r2SCAN gives a Ga atom (bonded to 4 O; 2.91 Å from the defect) at interstitial H (charge -1; as H on metal; nearest metals Zn at 1.7 Å, In at 1.8 Å, Zn at 2.8 Å, In at 2.8 Å and Ga at 2.9 Å) in amorphous form of InGaZnO4 (remark: not checked against measurements; a learned potential made the glass; usually not the lowest form at this charge; without the cell's charged background, about 0.2 eV higher per unit of positive charge; with the core hole its sign may differ) an initial-state Ga 1s binding-energy shift (relative to its element's mean in the defect-free film) of 0.04 eV and an initial-state Ga 1s binding-energy shift (relative to the same atom without the defect) of -0.09 eV.